DFT results

crystal, space group, system, theory, average distance from the dopant site to its 12 nearest neighbors [angstrom], relative change in volume per atom [%]
InAuMg2, P4/mmm, "Pb substitutional on In, 1/8 substitution", DFT-r2SCAN, 3.236, 0.228